Computed values

in-plane diffusion of F in the Σ = 7 (321)[-111] symmetric tilt grain boundary of Ir (fcc) was studied in DFT (r2SCAN) (remark: this method missed its lab check), where its energy barrier for migration along [-111] of the pair formed by F on an Ir site and an Ir vacancy equals 1.95 eV, its energy barrier for migration along [1-45] of the pair formed by F on an Ir site and an Ir vacancy equals 1.95 eV, its E_m(F_i) along [-111] equals 0.58 eV and its E_m(F_i) along [1-45] equals 1.40 eV.